Computed values

Compound & Case & Functional & Remark & Result \\
\hline
SiO$_{2}$ on biaxially strained Si$_{0.75}$Ge$_{0.25}$(001) (in-plane lattice constant of Si) & Si dangling bond (backed by two Si and one Ge, a centre of the Pb family) near the interface, 0.9 Å into the Si0.75Ge0.25 from interface 1, total charge 0, reaction: Si• + NH3 → Si-NH2 + H & r²SCAN & one path at one site in one model; the bonds that change differ from those named; the released atom ends up bonded, not free; may include a change elsewhere in the stack; not checked against measurements & transition-state energy, E$_{TS}$, with the bare neutral dangling bond and NH$_{3}$ in the gas phase as the energy zero 0.62 eV \\
trivalent Si center back-bonded to two N atoms and one O atom near the Si(001)/Si$_{4}$O$_{5}$N$_{2}$ interface & 1.9 Å into the amorphous Si4O5N2 from interface 1, total charge 0, reaction: Si• + NH3 → Si-NH2 + H & RPBE & one path at one site in one model; the bonds that change differ from those named; the released atom ends up bonded, not free; not checked against measurements & transition-state energy, E$_{TS}$, with the bare neutral dangling bond and NH$_{3}$ in the gas phase as the energy zero 0.75 eV; energy change from the isolated neutral dangling bond and gaseous NH$_{3}$ to the final state -0.15 eV \\